DFT results

| Formula | Case | Method | Remark | Result |
|---|---|---|---|---|
| hydroxylated monoclinic HfO2(-111), with 2.3 terminal OH and 2.3 bridging OH per nm² | tetrakis(ethylmethylamido)hafnium adsorbed, 1.31 nm² cell, gas at 10 Pa | transition-state theory on HSE06-D3(BJ)//r²SCAN+rVV10 | not checked against measurements | log10(equilibrium coverage) of the molecularly adsorbed species at 250 °C, as a fraction of sites and with reactions neglected 0.0 |
| bare TiN(100) | bis(ethylcyclopentadienyl)ruthenium adsorbed on a full inhibitor layer of diethyl sulfide (bound by Et2S → C2H5S* + C2H5*; 2.2 per nm²), 1.78 nm² cell | r²SCAN+rVV10 | - | shortest hydrogen–titanium distance, from the molecule to the surface 2.46 angstrom; height of the precursor Ru atom above the topmost heavy atom of the undisturbed layer 2.1 angstrom; net Bader charge on the adsorbed molecule -0.01 e |
| hydroxylated α-cristobalite SiO₂(101) (4.9 single silanols/nm²) | reaction Ru(PhEt)(Et-chd) → Ru(PhEt)* + Et-chd (with further changes of bonds; Ru(PhEt)(Et-chd) = (1-ethyl-1,4-cyclohexadiene)(ethylbenzene)ruthenium), 1.63 nm² supercell, gas pressure 10 Pa | transition-state theory on optB88-vdW//r²SCAN+rVV10 | r2SCAN+rVV10 missed its lab check on sticking probabilities; a lower path may exist; other bonds change too; the saddle covers only part of the step; the saddle may be that of another motion; with estimated vibrations | Arrhenius activation energy referenced to the adsorbed state at 250 °C 1.70 eV; log10 of the rate constant from the adsorbed state in s⁻¹ at 250 °C -3.7; log10 of the backward rate constant (s⁻¹) at 250 °C 7.8; log10 of the reaction probability at 250 °C -12.4 |
| clean W(110) surface | reaction SiH2(NEt2)2 → SiH2(NEt2)* + NEt2* (SiH2(NEt2)2 = bis(diethylamino)silane) at a full inhibitor layer of butanethiol (bound by BuSH → C4H9S* + ½ H2; 6.1 per nm²), 1.48 nm² surface unit cell | optB88-vdW//r²SCAN+rVV10 | not checked against measurements; from a constrained structure, not a true saddle; the inhibitors move aside, over an unknown barrier | apparent activation energy relative to the separated reactants 8.87 eV; reaction barrier from the adsorbed state 9.53 eV; ΔETS = ETS(with inhibitor) − ETS(without inhibitor), best site on each surface 11.89 eV |